transition-state theory on r2SCAN+rVV10 (no better than guessing on published processes) gives the initial uptake of MoO2Cl2 after the inhibitor pivalic acid (100 Pa; a layer with a one-molecule gap in each cell wherever it stays) on adsorbate-free Mo(110) against non-crystalline Si3N4 with 4.3 NH2 and 4.3 NH per square nanometre (precursor supplied at 10 Pa) (remark: this method missed its lab check on sticking probabilities; first steps on ideal surfaces, not a film's selectivity; one patch of a glass that a learned potential made; the slab has a lower form; this approach missed its lab check on selectivity) a log10 of the uptake rate on Mo(110) over that on Si3N4 (250 °C) of 9.4.